Simulation summary

When Sn3Si2Ge5 (space group R3m) is calculated with GFN1-xTB (tight binding), the stiffness matrix element C44 is 21.07 GPa, the ν_VRH is 0.345 and the Vickers hardness (empirical model) is 3.471 GPa.
When YInN2 (space group P3m1) is calculated with PBE (remark: doubtful: it includes the strain energy of another functional's geometry), the E_form is -0.69 eV atom⁻¹.